PBEsol run on IrCo2NiAl4 (Pmm2) finished: energy of formation = -0.70 eV/atom
PBE+D3(BJ) run on Ga8Se5S3 (Cm) finished: energy of formation = -0.62 eV/atom
MS2 run on Cd5Mg3Y2 (Amm2) (remark: doubtful: it includes the strain energy of another functional's geometry) finished: energy of formation = -0.11 eV/atom
LDA run on Sn3In5Au3Sb (Amm2) finished: energy of formation = -0.08 eV/atom
PBE run on Li2HSeCl (Imma) finished: energy of formation = -1.08 eV/atom
PBEsol run on GaSc2N3 (P4/mmm) finished: energy of formation = -1.37 eV/atom
PET-OMAD-S+D3(BJ) (machine-learned potential) run on Ga4InN5 (I-4m2) finished: energy of formation = -0.53 eV/atom
MACE-MPA-0 (machine-learned potential) run on PbLi2Si (P63/mmc) finished: energy of formation = 0.14 eV/atom
revTPSS run on GeSiO4 (C2/m) (remark: doubtful: it includes the strain energy of another functional's geometry) finished: energy of formation = -2.22 eV/atom
SevenNet-l3i5 (machine-learned potential) run on NbBiO4 (Cmmm) finished: energy of formation = -1.93 eV/atom
r2SCAN+D3(BJ) run on fluorite-type SiO2 (Fm-3m) (remark: doubtful: it includes the strain energy of another functional's geometry) finished: energy of formation = -1.68 eV/atom; vs expt.: SiO2 (alpha, P3121): formation enthalpy = -910.94 kJ/mol, or -3.1471 eV/atom (298 K)
PET-OMat-S (machine-learned potential) run on PtCo3Si4 (R3) finished: energy of formation = -0.52 eV/atom
r2SCAN+rVV10 run on PtWSe2Te2 (P2/m) (remark: doubtful: it includes the strain energy of another functional's geometry) finished: energy of formation = -0.14 eV/atom
LDA run on Cu2CdSnO4 (P312) (remark: doubtful: it includes the strain energy of another functional's geometry) finished: energy of formation = -1.16 eV/atom
PBE run on In2PAs (R3m) finished: energy of formation = -0.23 eV/atom
r2SCAN run on BiSc3Se3Te3, sheet finished: energy of formation = -1.30 eV/atom
MACE-MPA-0 (machine-learned potential) run on NbTaAg2O6 (C2/c) finished: energy of formation = -2.05 eV/atom
PBE run on InBN2 (P3m1) finished: energy of formation = 0.19 eV/atom
r2SCAN run on ZnMg2O3 (P3m1), P3m1 order with 33% unlike pairs finished: energy of formation = -2.51 eV/atom
r2SCAN run on FeRhPdAl (Pmmm) (remark: not the ground state; doubtful: it includes the strain energy of another functional's geometry) finished: energy of formation = -0.57 eV/atom
PBE run on Sn2CdMgPbS5 (I4mm) finished: energy of formation = -0.62 eV/atom
PBEsol run on α-cristobalite AlPO4 finished: energy of formation = -2.73 eV/atom; vs expt.: AlPO4 (phase not stated): formation enthalpy = -1733.8 kJ/mol (single crystal, 298 K)
r2SCAN+D3(BJ)-ATM run on Mo2Ta2S5Te3 (Cm) (remark: doubtful: it includes the strain energy of another functional's geometry) finished: energy of formation = -0.80 eV/atom
PBE+U run on Ga2Pd4Gd4Si (C2/c) finished: energy of formation = -0.82 eV/atom